Simulation summary

CrNi₈Re (No. 83) by r²SCAN → E_f 0.04 eV per atom
Al₂GaNiSr₂ (No. 187) by BLYP → E_f -0.45 eV per atom
Al₂KRbSi₂ (No. 99) by MACE-MPA-0 (machine-learned potential) → E_f -0.07 eV per atom
AsBiMg₂Na₂ (No. 99) by PBEsol → E_f -0.50 eV per atom
La3YLu2Se3S3 (Cm) by optB86b-vdW (remark: doubtful: it includes the strain energy of another functional's geometry) → E_f -2.07 eV per atom
PdSnTe₄ (No. 12) by rVV10 → E_f -0.18 eV per atom
AgCuGe₂Sr (No. 119) by optPBE-vdW → E_f -0.34 eV per atom
Cd₄S₃Se₂TeZn₂ (No. 1) by PET-MAD-S 1.6 (machine-learned potential) → E_f -0.79 eV per atom
In4PAs2Sb (R3m) by HSE06 → E_f -0.29 eV per atom
Mg₆O₈Ti (No. 225) by MS1 → E_f -2.92 eV per atom
Ca₂CuNPt (No. 123) by optB88-vdW → E_f -0.81 eV per atom
FeLaNiSi₂ (No. 119) by r²SCAN → E_f -0.58 eV per atom
CGeNbZr (No. 164) by r²SCAN → E_f -0.77 eV per atom
AsRhS (No. 198) by r²SCAN → E_f -0.75 eV per atom
Hg₂MgS₃ (No. 156) by r2SCAN+rVV10 (remark: doubtful: it includes the strain energy of another functional's geometry) → E_f -0.71 eV per atom
AlO₄Pt (No. 65) by RPA@r2SCAN → E_f -1.58 eV per atom
BaCsIO₆Sr (No. 146) by LDA (remark: doubtful: it includes the strain energy of another functional's geometry) → E_f -2.09 eV per atom
O₄SbY (No. 141) by r²SCAN → E_f -2.45 eV per atom
HfNW₂ (No. 65) by HSE06 → E_f -0.28 eV per atom
AsNi₅Zr (No. 123) by PBEsol → E_f -0.35 eV per atom
Cd₃Mg₃S₄Se₂ (No. 156) by PBEsol → E_f -0.97 eV per atom
CGaTaTi (No. 164) by RPA@r2SCAN → E_f -0.71 eV per atom
Al₅Ga (No. 164) by PET-MAD-S 1.6 (machine-learned potential) → E_f 0.03 eV per atom
Ba₂CrMgO₆ (No. 225) by OFR2 (remark: doubtful: it includes the strain energy of another functional's geometry) → E_f -2.49 eV per atom
AsCa₂MgSb (No. 36) by OFR2 → E_f -1.05 eV per atom
MgCo5 (P-62m) by PET-OMat-S (machine-learned potential) → E_f 0.12 eV per atom
BaLaNi₂P₂ (No. 164) by SevenNet-l3i5 (machine-learned potential) → E_f -1.02 eV per atom
Ge₂Si₃ (No. 8) by r2SCAN+rVV10 → E_f 0.01 eV per atom
BiSF (P63mc) by LDA → E_f -1.28 eV per atom
W3Mn (Cmmm) by PBEsol → E_f 0.07 eV per atom
Ga4SbPBi2 (I-4) by r²SCAN → E_f -0.16 eV per atom
FNbO₄Zr (No. 17) by SevenNet-l3i5 (machine-learned potential) → E_f -2.97 eV per atom